Calculated properties

amorphous SiO2 with 4.1 OH per nm², etch step (*O)SiF3 + H2S(g) → *OH + SiF3(SH)(g) (H2S breaking the last Si-O back bond; once the site has reacted with 2 HF), at the Si that starts bonded to F at 1.56, F at 1.57, F at 1.57 and O at 1.60 Å, whose 1.60 Å bond breaks, 1.45 nm² cell
functional: HSE06-D3(BJ)//r2SCAN+rVV10 with a ωB97M-V cluster correction
remark: r2SCAN+rVV10 missed its lab check on barriers; one patch of a glass that a learned potential made; one site of one small amorphous model; the surface is metastable, as it has a lower form
E<sub>a</sub> (from the adsorbed state): 1.70 eV
barrier height relative to the separated reactants: 1.27 eV
reverse barrier from the adsorbed products: 0.86 eV